First-principles data

Formula; Case; Functional; Remark; Monolayer thickness (from the uncoated surface's top atom to the molecules', not counting H) [Å]
pristine W(110); ordered monolayer of the carboxylic acid C13H23F3O2 (R-COOH → RCOO* + ½ H2, R = 12,12,12-trifluorododecyl), grafting density 4.72 molecules/nm², 1 per simulation cell; rev-vdW-DF2; "this kind of calculation missed its lab check; a carboxylate has bent over, and binds through its carbon too"; 15.8
bare TiN(100); ordered monolayer of C6H6O (R-OH → RO* + ½ H2, R = phenyl), 3.2 molecules per nm², 2 per cell; rev-vdW-DF2; "this kind of calculation missed its lab check; a ring has leant over, and binds through its carbons"; 3.8
bare Pd(111); ordered monolayer of the amine C12H27N (R-NH2 → RNH2*, R = dodecyl), 3.81 molecules per nm², 1 per cell; rev-vdW-DF2; "this kind of calculation missed its lab check; r2SCAN+rVV10's magnetism here may be an artefact"; 12.2
pristine Ir(111); ordered monolayer of the thiol C6H5F9S (R-SH → RS* + ½ H2, R = 1H,1H,2H,2H-perfluorohexyl), grafting density 2.24 molecules/nm², 1 per simulation cell; rev-vdW-DF2; this kind of calculation missed its lab check; 6.9
bare wurtzite ZnO(10-10); ordered monolayer of the carboxylic acid C11H5F17O2 (R-COOH → RCOO* + H*, R = 1H,1H,2H,2H-perfluorodecyl, H* on a surface anion), 2.98 molecules per nm², 1 per cell; rev-vdW-DF2; this kind of calculation missed its lab check; 12.8
bare Au(111); ordered monolayer of the amine C12H27N (R-NH2 → RNH2*, R = dodecyl), 5.49 molecules per nm², 2 per cell; rev-vdW-DF2; "this kind of calculation missed its lab check; without the herringbone reconstruction; not every molecule is bonded to the surface"; 16.9
pristine Mo(110); ordered monolayer of C6H6O (R-OH → RO* + ½ H2, R = phenyl), grafting density 4.09 molecules/nm², 2 per simulation cell; rev-vdW-DF2; "this kind of calculation missed its lab check; a ring has leant over, and binds through its carbons"; 4.1
bare Cu(110); ordered monolayer of the amine C6H7N (R-NH2 → RNH2*, R = phenyl), 3.19 molecules per nm², 2 per cell; rev-vdW-DF2; this kind of calculation missed its lab check; 4.6